DFT-r2SCAN run on Mn2AsP (P-6m2) finished: largest spin moment within a sphere = 3.35 μB, best other order less best altermagnet = -108 meV per magnetic atom